rSCAN predicts that Au4InPd7 [P-43m, no. 215] has a formation energy of 0.19 eV per atom.
BLYP predicts that LaNi2Ga5 [Immm, no. 71] has a formation energy of -0.41 eV per atom.
LDA gives NbZrTa2Si2 [Fmm2] a formation energy of -0.65 eV per atom.
HSE06 predicts that Sr4AgAu3P2Sb2 [Imm2, no. 44] has a formation energy of -0.89 eV per atom.
PET-OMat-S+D3(BJ) (machine-learned potential) gives Cs2KInI4 [P2/m, no. 10] a formation energy of -1.49 eV per atom.
HSE06 gives Cd3Be3S5Te [P3m1, no. 156] (remark: doubtful: it includes the strain energy of another functional's geometry) a formation energy of -0.68 eV per atom.
r2SCAN+rVV10 predicts that SrCaPd2Zn [Imm2] has a formation energy of -0.63 eV per atom.
r2SCAN predicts that ordered Cd0.4Hg0.6S0.6Se0.4 [Imm2, no. 44] has a formation energy of -0.45 eV per atom.
LDA gives CuGaSTe [P-3m1] a formation energy of -0.12 eV per atom.
SevenNet-l3i5 (machine-learned potential) gives PdAlF6 [C2/m, no. 12] (remark: doubtful: it includes the strain energy of another functional's geometry) a formation energy of -2.32 eV per atom.
r2SCAN+SOC gives YRhAuAg [Pmmm, no. 47] a formation energy of -0.59 eV per atom.
WC predicts that Ca2SnSe3 [P-3m1] has a formation energy of -1.49 eV per atom.
MS2 gives SrTaNO2 [Ima2] (remark: doubtful: it includes the strain energy of another functional's geometry) a formation energy of -2.52 eV per atom.
PBEsol gives In2Al3As5 [I-4m2] a formation energy of -0.33 eV per atom.
PBEsol gives MgGe2S2Se [Immm, no. 71] a formation energy of -0.62 eV per atom.
PBEsol gives K2TaSBr5 [I4mm] a formation energy of -1.40 eV per atom.
SevenNet-l3i5 (machine-learned potential) predicts that LaTaO4 [C2/c] has a formation energy of -3.26 eV per atom.
r2SCAN gives MnRhF6 [R-3, no. 148] (remark: not the ground state) a formation energy of -2.28 eV per atom.
r2SCAN gives ordered Mg0.5Zn0.5RhGa [P-3m1, no. 164] a formation energy of -0.50 eV per atom.
r2SCAN gives ZnWO4 [P2/c] a formation energy of -2.14 eV per atom. Experiment gives it a formation enthalpy of -294.6 kcal/mol (sanmartinite, 298 K).
HSE06 predicts that Mo4ZnGaC2 [P-6m2, no. 187] has a formation energy of -0.09 eV per atom.
MACE-MPA-0 (machine-learned potential) gives Mg2ZrO4 [Pbam, no. 55] a formation energy of -3.03 eV per atom.
BEEF-vdW predicts that Cu2OSe [Cc, no. 9] (remark: doubtful: it includes the strain energy of another functional's geometry) has a formation energy of -0.24 eV per atom.
MS-PBEl predicts that Ta2NbSi [Ama2, no. 40] (remark: doubtful: it includes the strain energy of another functional's geometry) has a formation energy of -0.28 eV per atom.